Calculations on aluminum with 3 CH$_3$CH(CH$_2$)CH$_3$ ligands on the Al/Ir-terminated IrAl(110) surface with detailed balance with unit sticking on r2SCAN+rVV10//rev-vdW-DF2 (remark: the same calculation in rev-vdW-DF2 missed its lab check on binding energies) yield a log10 k$_{des}$(200 °C) in s⁻¹ of -3.6, a log10 k$_{des}$(300 °C) in s⁻¹ of 0.5 and a log10 k$_{des}$(400 °C) in s⁻¹ of 3.3.
With detailed balance with unit sticking on optB88-vdW//rev-vdW-DF2, we obtain for CH3OH adsorbed on Mo(111) (remark: the same calculation in rev-vdW-DF2 missed its lab check on binding energies) a log10 k$_{des}$(200 °C) in s⁻¹ of 6.6, a log10 k$_{des}$(300 °C) in s⁻¹ of 8.2 and a log10 k$_{des}$(400 °C) in s⁻¹ of 9.2.
Calculations on NO* on Si-terminated NbSi$_2$(10-12) with detailed balance with unit sticking on rev-vdW-DF2 (remark: this method missed its lab check on binding energies; the surface itself rearranges; some starts fell apart, so it may be short-lived) yield a log10 k$_{des}$(200 °C) in s⁻¹ of -12.9, a log10 k$_{des}$(300 °C) in s⁻¹ of -7.7 and a log10 k$_{des}$(400 °C) in s⁻¹ of -4.0.
Calculations on SiF$_4$ surface species on an WSi$_2$(112) slab (tetragonal, Si-terminated) with detailed balance with unit sticking on r2SCAN+rVV10//rev-vdW-DF2 (remark: the same calculation in rev-vdW-DF2 missed its lab check on binding energies) yield a log10 k$_{des}$(200 °C) in s⁻¹ of 12.5, a log10 k$_{des}$(300 °C) in s⁻¹ of 12.8 and a log10 k$_{des}$(400 °C) in s⁻¹ of 13.0.
Calculations on RhF$_5$ adsorbed on the Rh (111) facet with detailed balance with unit sticking on rev-vdW-DF2 (remark: this method missed its lab check on binding energies) yield a log10 k$_{des}$(200 °C) in s⁻¹ of -31.2, a log10 k$_{des}$(300 °C) in s⁻¹ of -22.6 and a log10 k$_{des}$(400 °C) in s⁻¹ of -16.6.
With detailed balance with unit sticking on RPBE//rev-vdW-DF2, we obtain for SiO* on Al-terminated Al$_3$Ta(110) (remark: the same calculation in rev-vdW-DF2 missed its lab check on binding energies) a log10 k$_{des}$(200 °C) in s⁻¹ of -0.6, a log10 k$_{des}$(300 °C) in s⁻¹ of 2.3 and a log10 k$_{des}$(400 °C) in s⁻¹ of 4.4.
Calculations on surface fragment Al(Me-amd)(CH$_3$)$_2$ on the Al/Ni-terminated (110) face of NiAl (Me-amd: N,N'-dimethylacetamidinate) with detailed balance with unit sticking on r2SCAN+rVV10//rev-vdW-DF2 (remark: the same calculation in rev-vdW-DF2 missed its lab check on binding energies) yield a log10 k$_{des}$(200 °C) in s⁻¹ of 5.5, a log10 k$_{des}$(300 °C) in s⁻¹ of 8.2 and a log10 k$_{des}$(400 °C) in s⁻¹ of 10.0.
Calculations on Al(CH$_3$CH(CH$_3$)O)Cl$_2$ on the Al-terminated Al$_3$Ti(110) surface with detailed balance with unit sticking on RPBE//rev-vdW-DF2 (remark: the same calculation in rev-vdW-DF2 missed its lab check on binding energies) yield a log10 k$_{des}$(200 °C) in s⁻¹ of 3.3, a log10 k$_{des}$(300 °C) in s⁻¹ of 5.9 and a log10 k$_{des}$(400 °C) in s⁻¹ of 7.6.
Calculations on SiH$_2$I$_2$* on Si-terminated PtSi(011) (setting with b < a < c) with detailed balance with unit sticking on rev-vdW-DF2 (remark: this method missed its lab check on binding energies) yield a log10 k$_{des}$(200 °C) in s⁻¹ of 11.2, a log10 k$_{des}$(300 °C) in s⁻¹ of 12.1 and a log10 k$_{des}$(400 °C) in s⁻¹ of 12.7.
With detailed balance with unit sticking on rev-vdW-DF2, we obtain for HCOOH adsorbed on the Cu (111) facet (remark: this method missed its lab check on binding energies) a log10 k$_{des}$(200 °C) in s⁻¹ of 11.9, a log10 k$_{des}$(300 °C) in s⁻¹ of 12.5 and a log10 k$_{des}$(400 °C) in s⁻¹ of 12.9.
With detailed balance with unit sticking on rev-vdW-DF2, we obtain for EtCpH adsorbed on Si-terminated CoSi2(111) (EtCpH: 1-ethylcyclopentadiene) (remark: this method missed its lab check on binding energies) a log10 k$_{des}$(200 °C) in s⁻¹ of 7.4, a log10 k$_{des}$(300 °C) in s⁻¹ of 9.5 and a log10 k$_{des}$(400 °C) in s⁻¹ of 10.9.
With detailed balance with unit sticking on RPBE//rev-vdW-DF2, we obtain for the HfI$_3$ adsorbate on the Si termination of HfSi(210) (axis convention b < c < a) (remark: the same calculation in rev-vdW-DF2 missed its lab check on binding energies) a log10 k$_{des}$(200 °C) in s⁻¹ of -11.0, a log10 k$_{des}$(300 °C) in s⁻¹ of -6.0 and a log10 k$_{des}$(400 °C) in s⁻¹ of -2.5.
With detailed balance with unit sticking on RPBE//rev-vdW-DF2, we obtain for IrF$_3$* on Si-terminated IrSi(011) (setting with b < a < c) (remark: the same calculation in rev-vdW-DF2 missed its lab check on binding energies; some starts fell apart, so it may be short-lived) a log10 k$_{des}$(200 °C) in s⁻¹ of -24.7, a log10 k$_{des}$(300 °C) in s⁻¹ of -17.2 and a log10 k$_{des}$(400 °C) in s⁻¹ of -12.0.
Calculations on Al(N(CH$_3$)$_2$)Cl$_2$ on the Al-terminated γ-TiAl(110) surface with detailed balance with unit sticking on RPBE//rev-vdW-DF2 (remark: the same calculation in rev-vdW-DF2 missed its lab check on binding energies) yield a log10 k$_{des}$(200 °C) in s⁻¹ of 4.8, a log10 k$_{des}$(300 °C) in s⁻¹ of 7.1 and a log10 k$_{des}$(400 °C) in s⁻¹ of 8.7.
Calculations on NO adsorbed on the Al/Co-terminated CoAl(110) surface with detailed balance with unit sticking on optB88-vdW//rev-vdW-DF2 (remark: the same calculation in rev-vdW-DF2 missed its lab check on binding energies) yield a log10 k$_{des}$(200 °C) in s⁻¹ of -10.8, a log10 k$_{des}$(300 °C) in s⁻¹ of -6.0 and a log10 k$_{des}$(400 °C) in s⁻¹ of -2.7.
With detailed balance with unit sticking on RPBE//rev-vdW-DF2, we obtain for MoO$_2$Br bound to the silicon-terminated (10-11) face of hexagonal-phase MoSi$_2$ (remark: the same calculation in rev-vdW-DF2 missed its lab check on binding energies) a log10 k$_{des}$(200 °C) in s⁻¹ of -14.8, a log10 k$_{des}$(300 °C) in s⁻¹ of -8.9 and a log10 k$_{des}$(400 °C) in s⁻¹ of -4.8.
With detailed balance with unit sticking on rev-vdW-DF2, we obtain for CH$_3$CHO adsorbed on the Al/Rh-terminated RhAl(110) surface (remark: this method missed its lab check on binding energies) a log10 k$_{des}$(200 °C) in s⁻¹ of 7.6, a log10 k$_{des}$(300 °C) in s⁻¹ of 9.3 and a log10 k$_{des}$(400 °C) in s⁻¹ of 10.6.
With detailed balance with unit sticking on r2SCAN+rVV10//rev-vdW-DF2, we obtain for CpH adsorbed on Si-terminated ZrSi2(021) (axes c < a < b) (remark: the same calculation in rev-vdW-DF2 missed its lab check on binding energies) a log10 k$_{des}$(200 °C) in s⁻¹ of 0.3, a log10 k$_{des}$(300 °C) in s⁻¹ of 3.4 and a log10 k$_{des}$(400 °C) in s⁻¹ of 5.5.
Calculations on adsorbed cyclic CH(CH$_3$)CH$_2$CH$_2$CH$_2$CH$_2$ on the Al$_3$Sc(111) surface exposing both Al and Sc with detailed balance with unit sticking on optB88-vdW//rev-vdW-DF2 (remark: the same calculation in rev-vdW-DF2 missed its lab check on binding energies) yield a log10 k$_{des}$(200 °C) in s⁻¹ of 9.8, a log10 k$_{des}$(300 °C) in s⁻¹ of 10.9 and a log10 k$_{des}$(400 °C) in s⁻¹ of 11.6.
Calculations on cyclo[CH2CH2CH2CHCH] adsorbed on Si-terminated MnP-type RhSi(011) (axes b < a < c) with detailed balance with unit sticking on rev-vdW-DF2 (remark: this method missed its lab check on binding energies) yield a log10 k$_{des}$(200 °C) in s⁻¹ of 7.3, a log10 k$_{des}$(300 °C) in s⁻¹ of 9.2 and a log10 k$_{des}$(400 °C) in s⁻¹ of 10.5.
Calculations on HN(CH3)2 adsorbed on Ni/Si-terminated NiSi(111) with detailed balance with unit sticking on RPBE//rev-vdW-DF2 (remark: the same calculation in rev-vdW-DF2 missed its lab check on binding energies) yield a log10 k$_{des}$(200 °C) in s⁻¹ of 10.6, a log10 k$_{des}$(300 °C) in s⁻¹ of 11.7 and a log10 k$_{des}$(400 °C) in s⁻¹ of 12.4.
Calculations on SiCl$_3$F adsorbed on CsCl-type RuSi(110) with Ru/Si termination with detailed balance with unit sticking on rev-vdW-DF2 (remark: this method missed its lab check on binding energies) yield a log10 k$_{des}$(200 °C) in s⁻¹ of 12.5, a log10 k$_{des}$(300 °C) in s⁻¹ of 13.0 and a log10 k$_{des}$(400 °C) in s⁻¹ of 13.3.
With detailed balance with unit sticking on optB88-vdW//rev-vdW-DF2, we obtain for WOCl$_2$ adsorbed on the W (110) facet (remark: the same calculation in rev-vdW-DF2 missed its lab check on binding energies; some starts fell apart, so it may be short-lived) a log10 k$_{des}$(200 °C) in s⁻¹ of -35.0, a log10 k$_{des}$(300 °C) in s⁻¹ of -25.7 and a log10 k$_{des}$(400 °C) in s⁻¹ of -19.2.
With detailed balance with unit sticking on rev-vdW-DF2, we obtain for Al(CH$_3$)$_3$ adsorbed on the Ru (10-15) facet (remark: this method missed its lab check on binding energies; some starts fell apart, so it may be short-lived) a log10 k$_{des}$(200 °C) in s⁻¹ of -10.5, a log10 k$_{des}$(300 °C) in s⁻¹ of -5.7 and a log10 k$_{des}$(400 °C) in s⁻¹ of -2.3.
Calculations on H$_2$O adsorbed on the Co (0001) facet with detailed balance with unit sticking on r2SCAN+rVV10//rev-vdW-DF2 (remark: the same calculation in rev-vdW-DF2 missed its lab check on binding energies) yield a log10 k$_{des}$(200 °C) in s⁻¹ of 9.6, a log10 k$_{des}$(300 °C) in s⁻¹ of 10.4 and a log10 k$_{des}$(400 °C) in s⁻¹ of 11.0.
With detailed balance with unit sticking on rev-vdW-DF2, we obtain for N$_2$H$_4$ adsorbed on the N/Ti-terminated TiN(100) surface (remark: this method missed its lab check on binding energies) a log10 k$_{des}$(200 °C) in s⁻¹ of 6.3, a log10 k$_{des}$(300 °C) in s⁻¹ of 8.1 and a log10 k$_{des}$(400 °C) in s⁻¹ of 9.3.
With detailed balance with unit sticking on optB88-vdW//rev-vdW-DF2, we obtain for C$_2$H$_2$ adsorbed on the Ir (111) facet (remark: the same calculation in rev-vdW-DF2 missed its lab check on binding energies) a log10 k$_{des}$(200 °C) in s⁻¹ of -13.0, a log10 k$_{des}$(300 °C) in s⁻¹ of -7.7 and a log10 k$_{des}$(400 °C) in s⁻¹ of -4.0.
With detailed balance with unit sticking on r2SCAN+rVV10//rev-vdW-DF2, we obtain for SiF$_2$(ads) on TiSi$_2$(021) (C49 structure, Si termination, a < c < b) (remark: the same calculation in rev-vdW-DF2 missed its lab check on binding energies) a log10 k$_{des}$(200 °C) in s⁻¹ of -7.7, a log10 k$_{des}$(300 °C) in s⁻¹ of -3.4 and a log10 k$_{des}$(400 °C) in s⁻¹ of -0.5.
With detailed balance with unit sticking on optB88-vdW//rev-vdW-DF2, we obtain for Al(Me-amd)(CH3)2 adsorbed on Al-terminated RuAl(100) (Me-amd: N,N'-dimethylacetamidinate) (remark: the same calculation in rev-vdW-DF2 missed its lab check on binding energies) a log10 k$_{des}$(200 °C) in s⁻¹ of 2.5, a log10 k$_{des}$(300 °C) in s⁻¹ of 6.0 and a log10 k$_{des}$(400 °C) in s⁻¹ of 8.5.
With detailed balance with unit sticking on RPBE//rev-vdW-DF2, we obtain for SiF$_2$ on Ni-terminated δ-Ni$_2$Si(100), axes b < a < c (remark: the same calculation in rev-vdW-DF2 missed its lab check on binding energies) a log10 k$_{des}$(200 °C) in s⁻¹ of -1.2, a log10 k$_{des}$(300 °C) in s⁻¹ of 1.9 and a log10 k$_{des}$(400 °C) in s⁻¹ of 4.0.
Calculations on Al(Me-amd)Cl2 adsorbed on Al-terminated θ-CuAl2(001) (Me-amd: N,N'-dimethylacetamidinate) with detailed balance with unit sticking on rev-vdW-DF2 (remark: this method missed its lab check on binding energies) yield a log10 k$_{des}$(200 °C) in s⁻¹ of 1.8, a log10 k$_{des}$(300 °C) in s⁻¹ of 5.3 and a log10 k$_{des}$(400 °C) in s⁻¹ of 7.6.
Calculations on SiF2I2 adsorbed on Co/Si-terminated CoSi(100) with detailed balance with unit sticking on rev-vdW-DF2 (remark: this method missed its lab check on binding energies) yield a log10 k$_{des}$(200 °C) in s⁻¹ of 4.4, a log10 k$_{des}$(300 °C) in s⁻¹ of 6.5 and a log10 k$_{des}$(400 °C) in s⁻¹ of 8.0.